Computed values

Q: What does HLE17 give for Mg5Sb4Sr (P-3m1)?
A: The orientationally averaged effective hole mass (harmonic average) is 0.268 m_0.

Q: What does PBEsol give for F6HgIn2Mn (Fm-3m)?
A: The orientationally averaged effective hole mass (harmonic average) is 2.254 m_0 and the maximum atom-resolved spin moment is 2.586 μB.

Task: estimate the BEEF-vdW result for Ag2PbSSiTe3 (Cm).
Answer: orientationally averaged effective hole mass (harmonic average) 0.474 m_0

Q: What does LDA give for Al2SeSn (I-42d) (remark: doubtful)?
A: The orientationally averaged effective hole mass (harmonic average) is 0.479 m_0.

Task: estimate the PBEsol result for B2NP (Pmc21).
Answer: orientationally averaged effective hole mass (harmonic average) 0.268 m_0, modulus of rigidity (Hill average) 217.3 GPa, Young's modulus (Voigt–Reuss–Hill average) 498.4 GPa, polycrystalline Poisson's ratio ν (Hill average) 0.147 and empirically estimated Vickers hardness 32.82 GPa

Q: What does TASK give for C6Si5Sn (Pmm2)?
A: The orientationally averaged effective hole mass (harmonic average) is 0.570 m_0.

Q: What does TM give for Cl8PbSn3 (Cm)?
A: The orientationally averaged effective hole mass (harmonic average) is 1.667 m_0.

Q: What does mTASK give for CsK2YNb2O8 (P-3m1) (remark: doubtful)?
A: The orientationally averaged effective hole mass (harmonic average) is 4.995 m_0.

Q: What does AK13 give for In7NAs6 (R3) (remark: doubtful: the gap is so narrow that the bands may be inverted)?
A: The orientationally averaged effective hole mass (harmonic average) is 0.071 m_0.

Task: estimate the PBEsol result for BeMg4Se2Te3 (Imm2) (remark: doubtful).
Answer: orientationally averaged effective hole mass (harmonic average) 0.480 m_0

Task: estimate the rVV10 result for ordered Hf0.25Zr0.75S0.25Se1.75 (P3m1) (remark: doubtful: two programs disagree under rVV10).
Answer: orientationally averaged effective hole mass (harmonic average) 0.313 m_0

Q: What does r2SCAN give for BiOSe (I4/mmm)?
A: The orientationally averaged effective hole mass (harmonic average) is 0.628 m_0.

Task: estimate the vdW-DF2 result for FeLaO6Sr2 (Fm-3m) (remark: not the ground state; doubtful: the gap is so narrow that the bands may be inverted).
Answer: orientationally averaged effective hole mass (harmonic average) 1.789 m_0

Task: estimate the mBJ result for ordered Mg0.4Cd0.4Zn0.2Te (R3m).
Answer: orientationally averaged effective hole mass (harmonic average) 0.416 m_0

Q: What does r²SCAN+D3(BJ)-ATM give for Cl3GeNa (R3c)?
A: The orientationally averaged effective hole mass (harmonic average) is 1.188 m_0.

Task: estimate the r2SCAN result for ordered Cd0.75Zn0.25S0.5Te0.5 (R3m).
Answer: orientationally averaged effective hole mass (harmonic average) 0.278 m_0